{"formula": "La2Zn2SiGe", "sg": "#20", "xc": "WC", "average DOS within approximately ±0.4 eV of the Fermi level [states/eV per atom]": 0.543}
{"formula": "NaAuGe", "sg": "#44", "case": "neutral Au vacancy defect (VAu), 24 atoms per supercell", "xc": "MVS", "average DOS within approximately ±0.4 eV of the Fermi level [states/eV per atom]": 0.265}
{"formula": "BeZnI4", "sg": "C2", "case": "Se substituting for I, 1 in 24", "xc": "r²SCAN+D4", "remark": "doubtful: it includes the strain energy of another functional's geometry", "ΔE_sub [eV]": 1.56}
{"formula": "MAX-phase V2CGe(11-20) surface", "case": "7.4 Å thick film", "xc": "HSE", "remark": "doubtful: it includes the strain energy of another functional's geometry", "surface energy per unit area [J m⁻²]": 2.61}
{"formula": "Co2Ni(110) surface", "sg": "#139", "case": "6.9 Å thick film", "xc": "r²SCAN", "net spin moment [μ_B/atom]": 1.49}
{"formula": "Co4PdNi(010) surface", "sg": "#38", "case": "7.6 Å thick film", "xc": "HISS", "remark": "doubtful: it includes the strain energy of another functional's geometry", "surface energy per unit area [J m⁻²]": 1.07}
{"formula": "Ba5Ca", "sg": "#38", "xc": "DFT-LDA", "average DOS within approximately ±0.2 eV of the Fermi level [states/eV per atom]": 1.265}
{"formula": "Zr4ZnGaC2(11-20) surface", "sg": "#187", "case": "4.9 Å thick film", "xc": "r²SCAN+SOC", "remark": "doubtful: it includes the strain energy of another functional's geometry", "surface energy per unit area [J m⁻²]": 2.00}